* Cm₂O₂(CO₃) (Cmcm): r2SCAN volume 13.4 Å³ per atom
* La₂GeTaN₅ (Cmc2₁): r2SCAN energy above hull 74 meV/atom, cohesive energy 6.04 eV/atom, density 8.02 g/cm³, formation energy with spin-orbit coupling -1.190 eV/atom
* TiSnBi (Fddd): r2SCAN volume 23.2 Å³ per atom
* LaAsP₄ (P2₁/m): r2SCAN mean Bader basin volume (La) 22.6 Å³, mean Bader basin volume (As) 26.9 Å³, mean Bader basin volume (P) 22.3 Å³
* K2NiF4-type MgRb₂F₄ (I4/mmm): r2SCAN bulk over shear modulus 2.06, longitudinal sound speed 4.42 km/s, transverse sound speed 2.40 km/s, mean sound speed 2.67 km/s, Debye temperature 315 K, minimum lattice thermal conductivity 0.80 W/(m K)
* Ir₂NiSc (P4/mmm): r2SCAN mean Bader charge (Sc) 1.61 e, mean Bader charge (Ni) -0.02 e, mean Bader charge (Ir) -0.79 e
* Ga₂FeAc₃O₉ (P3̄m1): r2SCAN+U sizes of spin moments (with spin-orbit coupling, Fe) 3.97 μB
* Ga₃NiSr₄ (Pmm2): r2SCAN elastic constant (C11) 75.9 GPa, elastic constant (C12) 19.5 GPa, elastic constant (C13) 19.2 GPa, elastic constant (C22) 49.8 GPa, elastic constant (C23) 28.1 GPa, elastic constant (C33) 34.9 GPa